Computed values

crystal  system  theory  remark  result
reaction Ti(cyclo[CCHCHCHCH])Cl3* → TiCl3* + cyclo[CCHCHCHCH]* on Si-terminated TiSi(210) (axes b < c < a)  -  RPBE//rev-vdW-DF2  this method puts whole depositions too far uphill; a bond is so stretched that an adsorbate may be little more than its pieces  reaction energy relative to isolated adsorbed species, without coadsorbate interactions -0.30 eV
reaction Al(N(CH3)2)(MeCp)* → Al(MeCp)* + N(CH3)2* on Al/Sc-terminated Al3Sc(111)  -  rev-vdW-DF2  this method puts whole depositions too far uphill  reaction energy relative to isolated adsorbed species, without coadsorbate interactions 0.24 eV
reaction W(CH3C(CH2)(CH3)N)((CH3)3CN)(N(CH3)2)2* → W((CH3)3CN)(N(CH3)2)2* + CH3C(CH2)(CH3)N* on W(110)  -  r²SCAN+rVV10//rev-vdW-DF2  this method puts whole depositions too far uphill  reaction energy relative to isolated adsorbed species, without coadsorbate interactions -1.61 eV
reaction SiH2SiH2* → 2 SiH2* on Co/Si-terminated CoSi(100) precovered with 12.8 Si per nm²  1.17 nm² surface supercell  optB88-vdW//rev-vdW-DF2  not checked against measurements; the surface itself rearranges  reaction energy relative to isolated adsorbed species, without coadsorbate interactions 0.20 eV
amorphous Ta<sub>2</sub>O<sub>5</sub> with 4.7 OH/nm²  reaction [C5H7O2]* + Ru(EtCp)2 → EtCp* + [C5H7O2]Ru(EtCp)* (Ru(EtCp)2 = bis(ethylcyclopentadienyl)ruthenium) at a full inhibitor layer of acetylacetone (enol) (bound by Hacac + OH* → C5H7O2* + H2O; 3.1 per nm²), less one molecule per cell,, 1.27 nm² surface unit cell  rev-vdW-DF2//r²SCAN+rVV10  not checked against measurements; one patch of a glass that a learned potential made; the slab has a lower form  reaction energy from the separated reactants to the adsorbed products 2.00 eV
amorphous Al<sub>2</sub>O<sub>3</sub> with 7.2 OH/nm²  reaction O-H* + Ru(tmm)(CO)3 → O-Ru(CO)3(tmm·H)* (Ru(tmm)(CO)3 = tricarbonyl(trimethylenemethane)ruthenium), 1.11 nm² surface unit cell  r²SCAN+rVV10  not checked against measurements; one patch of a glass that a learned potential made; the slab has a lower form  reaction energy from the separated reactants to the adsorbed products -0.45 eV
2×1-reconstructed Si<sub>0.5</sub>Ge<sub>0.5</sub>(100) surface, one Cl per dimer atom  etch step (*Si)2GeCl2 + Cl(g) → (*Si)GeCl3 + *Si• (Cl• breaking the Ge-Si back bond, from the Ge side; once the site has reacted with 1 Cl2), Ge site, starting bonds (Å): Cl 2.14, Cl 2.24, Si 2.37, Si 2.46, cell 1.22 nm²  HSE06-D3(BJ)//r²SCAN+rVV10  not checked against measurements; includes the strain of a crowded layer; one random arrangement of the alloy; the path was followed in a higher electronic state; without the halogen atom's spin-orbit coupling  E(product) − E(separated reactants) -1.99 eV
*CH<sub>4</sub> → *CH<sub>3</sub> + *H on CH*-precovered Rh(111), 4.0 CH* nm⁻²  1.01 nm² surface supercell  r²SCAN+rVV10//rev-vdW-DF2  not checked against measurements; the slab's lower magnetic state isn't used  reaction energy relative to isolated adsorbed species, without coadsorbate interactions 0.02 eV
MoO<sub>2</sub>Cl<sub>2</sub>* + B* → MoO<sub>2</sub>Cl* + BCl* on Mo(111)  -  r²SCAN+rVV10//rev-vdW-DF2  this method puts whole depositions too far uphill  reaction energy relative to isolated adsorbed species, without coadsorbate interactions 0.21 eV
bare TiN(100)  reaction [C2H3O2]* + HfCl4 → Cl* + [C2H3O2]HfCl3* at a full inhibitor layer of acetic acid (bound by AcOH → C2H3O2* + ½ H2; 5.6 per nm²), 1.78 nm² cell  r²SCAN+rVV10  not checked against measurements; in the adsorbed product the ligand only bridges to the surface; other bonds change too  reaction energy from the separated reactants to the adsorbed products -1.02 eV
H-transfer step from adsorbed CH<sub>3</sub>C(CH<sub>2</sub>)CH<sub>3</sub> to the Cu(111) surface, CH<sub>3</sub>C(CH<sub>2</sub>)CH<sub>3</sub>* → CH<sub>3</sub>C(CH<sub>2</sub>)CH<sub>2</sub>* + H*  -  optB88-vdW//rev-vdW-DF2  not checked against measurements  reaction energy relative to isolated adsorbed species, without coadsorbate interactions 0.54 eV
the reaction SiO* → O* + Si* on Si-terminated PtSi(011) (axes b < a < c)  -  RPBE//rev-vdW-DF2  not checked against measurements; the surface itself rearranges  reaction energy relative to isolated adsorbed species, without coadsorbate interactions 0.74 eV
CHOH* → CH* + OH* on Al/Rh-terminated RhAl(110)  -  optB88-vdW//rev-vdW-DF2  not checked against measurements  reaction energy relative to isolated adsorbed species, without coadsorbate interactions -0.65 eV
the reaction TiI* → Ti* + I* on Si/Ti-terminated Ti5Si3(0001)  -  r²SCAN+rVV10//rev-vdW-DF2  this method puts whole depositions too far uphill; run without spin, with rev-vdW-DF2's change with spin added; the program warned about an electronic state  reaction energy relative to isolated adsorbed species, without coadsorbate interactions -0.40 eV
CH* dissociation to C* and H* on the Ni/Si termination of NiSi(111)  -  rev-vdW-DF2  not checked against measurements; the surface itself rearranges  reaction energy relative to isolated adsorbed species, without coadsorbate interactions 0.42 eV
the reaction cyclo[CH2CH2CH2CHCHCH]* → chd* + H* on Si-terminated tetragonal WSi2(112)  chd: 1,3-cyclohexadiene  optB88-vdW//rev-vdW-DF2  not checked against measurements  reaction energy relative to isolated adsorbed species, without coadsorbate interactions -0.45 eV